Computed values

When substitutional Mn on the Nb site in niobium hemicarbide in P-3m1, #164 (1 in every 18 substituted) is calculated with r²SCAN+rVV10, the energy of substitution is 1.24 eV.